Simulation summary

r2SCAN+rVV10 run on bare ruthenium(0001), reaction Ru(chd)(CO)3 → Ru(chd)(CO)3* (between the inhibitors; Ru(chd)(CO)3 = tricarbonyl(1,3-cyclohexadiene)ruthenium) at a full inhibitor layer of 3-hexyne (bound by hexyne → C6H9* + ½ H2; 3.2 per nm²), less one molecule per cell,, simulation cell cross-section 1.57 nm² (remark: not checked against measurements; the inhibitors move aside, over an unknown barrier; the top may be a constrained point on the way into the layer) finished: ETS − E(separated reactants) = -0.17 eV, activation energy Ea referenced to the adsorbed state = 0.42 eV
RPBE on rescaled PBEsol geometries run on hexagonal Co (P6₃/mmc, No. 194) (remark: not checked against measurements) finished: bulk ballistic conductance per unit area along [11̄00] at 300 K = 1.04 ×10¹⁵ S/m²
ωB97X-D3(BJ) run on metathesis reaction Ta(CH₃)₃Cl₂ + BH₃ → TaH(CH₃)₃Cl + BH₂Cl in the gas phase finished: first reactant's reacting Ta–Cl bond length = 2.33 Å, Mayer bond order (MBO) of the reactive Ta–Cl bond in the first reactant = 1.11, Ta partial charge in the first reactant (Hirshfeld scheme) = 0.68 e, d(B–H) of the reacting bond in the second reactant = 1.20 Å, Mayer bond order of the reacting B-H bond in the second reactant = 0.98, boron partial charge in reactant 2 (Hirshfeld scheme) = 0.18 e
binary-encounter-Bethe (BEB) theory on Hartree-Fock orbitals with an ωB97M-V threshold run on gaseous IrF2Cl2, name: dichlorodifluoroiridium (remark: not checked against measurements; its ionization threshold is unsure; Hartree-Fock's electronic state may differ from DFT's) finished: total electron-impact ionization cross section at 12 eV = 0.0313 Å², total electron-impact ionization cross section at 15 eV = 0.581 Å², total electron-impact ionization cross section at 20 eV = 2.64 Å², total electron-impact ionization cross section at 30 eV = 6.37 Å², total electron-impact ionization cross section at 50 eV = 9.95 Å², total electron-impact ionization cross section at 70 eV = 11.1 Å²
transition-state theory on ωB97M-V//r2SCAN+rVV10 run on OH-terminated amorphous SiO₂ (4.1 OH nm⁻²), tricarbonyl(trimethylenemethane)ruthenium adsorbed on a full inhibitor layer of (3-aminopropyl)triethoxysilane (bound by APTES + H* → SiC7H18NO2* + C2H6O; 1.4 per nm²), 1.45 nm² supercell, gas pressure 10 Pa (remark: not checked against measurements; one patch of a glass that a learned potential made; the slab has a lower form; with estimated vibrations) finished: log10 of the equilibrium site occupancy (fraction of sites) by the intact molecule at 250 °C, neglecting reactions = -8.0
PBE0-D3(BJ)//ωB97X-D3(BJ) run on ion-pair process e⁻ + Ge(SiH₃)₄ → [Ge(SiH₃)₃]⁻ + [SiH₃]⁺ + e⁻ (gas phase) (remark: not checked against measurements) finished: thermochemical threshold at 0 K = 8.65 eV
r2SCAN meta-GGA run on amorphous form of InGaZnO₄, H atom (neighbours Zn at 1.73 Å (which has 4 O), Zn at 1.76 Å (4 O), In at 2.35 Å (5 O); nearest O at 2.26 and 2.33 Å) with the most spin in its sphere at interstitial H (charge 0; as H on metal; nearest metals Zn at 1.7 Å, Zn at 1.8 Å, In at 2.4 Å, Zn at 2.5 Å and In at 3.2 Å) (remark: a learned potential made the glass; this form is never the stable one in HSE06) finished: ¹H isotropic hyperfine parameter a = 728 MHz, weakest principal hyperfine coupling to the hydrogen-1 nucleus = 726 MHz, principal hyperfine parameter Aii of ¹H (second largest in magnitude) = 729 MHz, largest-magnitude principal value of the ¹H hyperfine tensor = 729 MHz
CCSD(T)//ωB97X-D3(BJ) run on electron-impact production of Cl⁺ from gaseous CCl with neutral C and 2 free electrons in the final state (remark: not checked against measurements) finished: thermochemical threshold at 0 K = 16.97 eV